Calculated properties

Ni₂Zn₃Sn₂ (P6₃/mmc, hexagonal) by r²SCAN => shear modulus 32 GPa, Young's modulus 87 GPa
Mg₃Mn(BF₄)₈ (C2/m, monoclinic) by r²SCAN+rVV10 => energy above competing phases 4 meV/atom
Zr15WO9N16 (R3), neutral N vacancy, N-rich by r²SCAN => formation energy 1.54 eV
PdTe₃ (R-3m, rhombohedral) by r²SCAN => bulk modulus 61 GPa